First-principles data

- BiSbTe3 (P2/m), Y substitutional on Bi, atomically ordered alloy, each species in equilibrium with its pure elemental phase: HSE06 (remark: an unsure finite-size correction; a hybrid suits this metal reservoir poorly; not checked against measurements) formation energy with the Fermi level at midgap -3.45 eV, favoured charge state with the Fermi energy at the middle of the band gap 0.00 e, defect formation energy ΔH_D,q (q = 0, E_F = E_V) -3.45 eV
- ordered GeSe0.25S0.75 (P-1), K substitutional on Ge, ordered alloy, 2i site 3-fold coordinated by S, average bond length 2.44 Å, elemental reservoirs: rev-vdW-DF2 with HSE06 band edges (remark: not checked against measurements) formation energy with the Fermi level at midgap -1.55 eV, favoured charge state with the Fermi energy at the middle of the band gap -1 e
- ordered Mg0.5Zn0.5Se (P-4m2), Ir substitutional on Mg, atomically ordered alloy, each species in equilibrium with its pure elemental phase: rev-vdW-DF2 with HSE06 band edges (remark: not checked against measurements) formation energy with the Fermi level at midgap 4.99 eV, favoured charge state with the Fermi energy at the middle of the band gap 0.00 e
- ordered In0.25Al0.75P (P-43m), C substitutional on Al, atomically ordered alloy, each species in equilibrium with its pure elemental phase: r²SCAN with HSE06 band edges (remark: not checked against measurements) formation energy with the Fermi level at midgap 5.34 eV, favoured charge state with the Fermi energy at the middle of the band gap 1 e
- rhombohedral BTO, Er substitutional on Ba, each chemical potential set to the energy per atom of the pure element: rev-vdW-DF2 with HSE06 band edges (remark: the guest's 4f shell is frozen; not checked against measurements) formation energy with the Fermi level at midgap -0.99 eV, favoured charge state with the Fermi energy at the middle of the band gap 1 e
- ordered In0.75Al0.25As (P-43m), Cd substitutional on In, atomically ordered alloy, each species in equilibrium with its pure elemental phase: r²SCAN+rVV10 with HSE06 band edges (remark: not checked against measurements) formation energy with the Fermi level at midgap 0.83 eV, favoured charge state with the Fermi energy at the middle of the band gap -1 e
- HfO2 (Pca21), Co on Hf's site, with the pure elements as reservoirs: HSE06 (remark: a hybrid suits this metal reservoir poorly; not checked against measurements) formation energy with the Fermi level at midgap 6.64 eV, favoured charge state with the Fermi energy at the middle of the band gap -2 e, defect formation energy ΔH_D,q (q = +2, E_F = E_V) 7.85 eV, defect formation energy ΔH_D,q (q = -1, E_F = E_V) 10.70 eV, defect formation energy ΔH_D,q (q = -2, E_F = E_V) 12.74 eV, defect formation energy ΔH_D,q (q = -3, E_F = E_V) 18.45 eV
- ordered Ga0.125Al0.875N (Cm), Li interstitial, atomically ordered alloy, each species in equilibrium with its pure elemental phase: rev-vdW-DF2 with HSE06 band edges (remark: a lower state may be missing; not checked against measurements) formation energy with the Fermi level at midgap 1.18 eV, favoured charge state with the Fermi energy at the middle of the band gap 1 e